Computed values

tetragonal CoPdPt$_{2}$ in P4/mmm | r2SCAN | relative change in magnetic moment per unit volumetric strain, (dM/M)/(dV/V): 0.15 | bulk modulus (K): 225 GPa
rhombohedral Mn$_{3}$Fe(PO$_{4}$)$_{6}$ in R3 | r2SCAN+U | relative change in magnetic moment per unit volumetric strain, (dM/M)/(dV/V): 0.88 | bulk modulus (K): 62.2 GPa
monoclinic La$_{4}$Mg$_{7}$Si$_{6}$ in C2/m | r2SCAN | relative change in magnetic moment per unit volumetric strain, (dM/M)/(dV/V): 1.51 | bulk modulus (K): 62.6 GPa
tetragonal YbFe$_{4}$Ge$_{2}$ in P4$_{2}$/mnm | r2SCAN | relative change in magnetic moment per unit volumetric strain, (dM/M)/(dV/V): 0.52 | bulk modulus (K): 113 GPa
LaFe5 in P6/mmm | r2SCAN | relative change in magnetic moment per unit volumetric strain, (dM/M)/(dV/V): 0.66 | bulk modulus (K): 101 GPa
Ni2VSn in C2/m | r2SCAN | relative change in magnetic moment per unit volumetric strain, (dM/M)/(dV/V): 1.77 | bulk modulus (K): 164 GPa
Sr2FeRhO6 in R-3 | r2SCAN+U | relative change in magnetic moment per unit volumetric strain, (dM/M)/(dV/V): 0.02 | bulk modulus (K): 171 GPa
orthorhombic La$_{2}$Co$_{3}$Si$_{5}$ in Ibam | r2SCAN | relative change in magnetic moment per unit volumetric strain, (dM/M)/(dV/V): 3.45 | bulk modulus (K): 126 GPa